Calculated properties

crystal, space group, system, functional, E_strain [meV atom⁻¹], mean in-plane stress (negative in compression) [GPa]
Pb4HgTe5, "I4/mmm, tetragonal", "(001) in-plane biaxial strain of +2%, no out-of-plane cell relaxation", PET-MAD-S 1.6 (machine-learned potential), 8.491, 1.890